Computed values

crystal  space group  functional  result
As4 Be1 Cd1 Si2  #82  LDA  ΔE$_f$ -0.12 eV/atom
MoWS6  C2/m  HISS  average volume per atom 18.8 Å³ per atom
yavapaiite-type BaHfP$_2$O$_8$  -  r2SCAN  minimum first-shell distance around P 1.510 Å; longest P–neighbour distance in the first coordination sphere 1.552 Å
Zr3Se5Te  P3m1  HSE06+D3(BJ)  DOS near E$_F$ (about ±0.2 eV) 0.093 states/eV per atom